Simulation summary

With MACE-MPA-0+D3(BJ) (machine-learned potential), we obtain for the (010) surface of In3Al2NP4 (Cm) (3.9 Å film) a surface energy γ of 0.80 J m⁻².